{"formula": "trigonal InBAsSb", "sg": "P3m1", "xc": "PW91", "minimum optical phonon frequency ω_min at the Γ point (imaginary modes negative) [cm^-1]": 44.96}
{"formula": "δ′-dititanium nitride", "sg": "I4_1/amd", "case": "-0.8% biaxial strain parallel to (001)", "xc": "DFT (LDA)", "mean density of states in a window of roughly ±0.2 eV centred on E_F [states/eV per atom]": 0.405}
{"formula": "tetragonal BaNi2PAs", "sg": "P4mm", "xc": "MACE-MPA-0 (machine-learned potential)", "ΔE_f [eV per atom]": -0.65}
{"formula": "orthorhombic Mn2Ni2N", "sg": "Cmmm", "xc": "MACE-MPA-0 (machine-learned potential)", "minimum optical phonon frequency ω_min at the Γ point (imaginary modes negative) [cm^-1]": 59.89}
{"formula": "hexagonal Ta6HfSiC4", "sg": "P-6m2", "xc": "MACE-MPA-0 (machine-learned potential)", "bulk modulus [GPa]": 262}
{"formula": "α-magnesium sulfate", "xc": "mBJ", "remark": "doubtful", "orientationally averaged effective hole mass (harmonic average) [mₑ]": 2.586}
{"formula": "trigonal WTiS3Te", "sg": "P3m1", "xc": "DFT-PBEsol", "mean density of states in a window of roughly ±0.2 eV centred on E_F [states/eV per atom]": 0.345, "maximum spin magnetic moment on a single atom [μ_B]": 0.002}
{"formula": "orthorhombic WMo3S8", "sg": "Pmm2", "case": "+3% biaxial strain parallel to (010)", "xc": "rev-vdW-DF2", "orientationally averaged effective hole mass (harmonic average) [mₑ]": 0.646, "total energy per atom referenced to zero strain [meV atom⁻¹]": 25.67, "half-trace of the in-plane stress tensor (compression negative) [GPa]": 7.480}